{"formula": "Ni2SiO4", "sg": "Fd-3m", "case": "Na substituting for Ni, 1 in 16", "xc": "BEEF-vdW", "total magnetic moment per cell [μ_B]": 29.07, "max. atomic spin moment ms [μ_B]": 1.553}
{"formula": "Cu4Ni4Rh", "sg": "I4/mmm", "case": "(001) slab, 5.3-Å-thick slab", "xc": "r²SCAN", "work function Φ [eV]": 4.74}
{"formula": "Ti4La3LiO12", "sg": "Cm", "case": "neutral O vacancy (site 8 of 8), 40-site supercell", "xc": "HISS", "DOS within ~0.4 eV of EF [states/eV per atom]": 0.219}
{"formula": "PtLa2As2", "sg": "P6_3/mmc", "case": "P substituting for As (6-fold site), 1 of 12 replaced", "xc": "r²SCAN", "DOS within ~0.4 eV of EF [states/eV per atom]": 0.217}
{"formula": "Zn4Mg3Se7", "sg": "R3m", "case": "Bi substituting for Se (site 7 of 7), 1 of 21 replaced", "xc": "LDA", "remark": "doubtful: it includes the strain energy of another functional's geometry", "energy of substitution [eV]": 3.81}
{"formula": "CoMn", "sg": "P-3m1", "case": "(10-10) slab, 6.3-Å-thick slab", "xc": "PBEsol", "remark": "doubtful", "DOS within ~0.2 eV of EF [states/eV per atom]": 1.404, "spin polarization ratio near the Fermi energy [%]": -12.17, "max. atomic spin moment ms [μ_B]": 2.005}
{"formula": "Ga8P5As3", "sg": "R3m", "case": "neutral P vacancy (site 2 of 5), 48 atoms per supercell, pure elements as reference", "xc": "r²SCAN+D3(BJ)", "formation energy E_f [eV]": 3.99}
{"formula": "SnPd5", "sg": "R32", "xc": "SevenNet-l3i5 (machine-learned potential)", "minimum optical phonon frequency ω_min at the Γ point (imaginary modes negative) [cm⁻¹]": 69.60}
{"formula": "WMoSTe3", "sg": "Pm", "case": "neutral Mo vacancy (8-fold site), 24-atom cell", "xc": "SG4", "DOS within ~0.4 eV of EF [states/eV per atom]": 0.478}
{"formula": "MgZr6Bi2", "sg": "P-62m", "case": "(10-10) surface, 20.2 Å film", "xc": "PBEsol", "surface energy per unit area [J/m2]": 1.50}
{"formula": "Sc3GeS2", "sg": "P-3m1", "case": "Bi substituting for Ge, 1 of 4 replaced", "xc": "LDA", "remark": "doubtful: it includes the strain energy of another functional's geometry", "energy of substitution [eV]": 0.56}
{"formula": "MnP-type PdSi", "case": "Co substituting for Pd, 1 of 16 replaced", "xc": "PBEsol", "energy of substitution [eV]": 0.06}